First-principles data

We ran PBEsol0 on B3Ca5FO9 in Cm, no. 8 and found that its calculated band gap is 6.60 eV.
We ran r2SCAN+D3(BJ) on SSe7TiV3 in Pm, no. 6 (fixed TiMo3SSe7 cell) and found that its calculated band gap is 0.00 eV.